Simulation summary

Calculations on monoclinic Sn6Se2S3 (C2, No. 5) with PBEsol (remark: doubtful: the cell and its end members may not have kept one structure) yield an enthalpy of mixing ΔH_mix from the C2/m end members Sn6S5 and Sn6Se5 of 7.026 meV per atom. With HSE06, we obtain for Sn6Se4S (C2) (remark: doubtful: it includes the strain energy of another functional's geometry) an enthalpy of mixing ΔH_mix from the C2/m end members Sn6S5 and Sn6Se5 of -1.529 meV per atom.